Task: estimate the r²SCAN+rVV10 result for Ba3Sc8In3S16 in R-3m.
Answer: energy of formation -1.95 eV/atom

Q: What does r²SCAN+U+rVV10 give for HPO₃ in P2₁, No. 4?
A: The energy of formation is -1.94 eV/atom.
Experimentally, HPO3 (phase not stated) has a formation enthalpy of -948.5 kJ/mol (single crystal, 298.15 K, relative to white phosphorus).

Task: estimate the r2SCAN result for SrFe₂As₂ (strontium iron arsenide) in I4/mmm, No. 139.
Answer: energy of formation -0.64 eV/atom

Task: estimate the r2SCAN result for MgS (magnesium sulphide) in P6₃/mmc, No. 194.
Answer: energy of formation -1.63 eV/atom
When MgS (Fm-3m) is measured, the formation enthalpy is -347 kJ/mol, or -1.8 eV/atom (298 K).